LAK on r²SCAN geometries gives an O vacancy holding one H (charge 0; as H on metal; the missing O was bonded to 1 In and 2 Ga; nearest metals Ga at 1.7 Å, In at 2.2 Å, Ga at 2.8 Å, Ga at 2.8 Å and Ga at 3.3 Å) in amorphous mixed oxide of indium, gallium and zinc in the atomic proportions 1:3:2 (remark: not checked against measurements; a learned potential made the glass; this form is never the stable one in HSE06) an overall ESR hyperfine broadening from In, Ga and H nuclei (standard deviation σ) of 144.8 mT, a root-mean-square width of the entire electron spin resonance spectrum arising from indium, gallium and hydrogen hyperfine interactions (neglecting the nucleus that broadens it most) of 7.2 mT and an effective fraction of the ~170-atom cell over which the spin is delocalised (participation ratio) of 0.026. r²SCAN+rVV10 gives a neutral O atom on As's site in GaAs(110) clean surface (surface supercell of 1.35 nm²) (remark: includes a rearrangement of the surface; the dopant has lost some of that site's bonds) a Bader charge of the O atom in the second atomic layer of -1.30 e.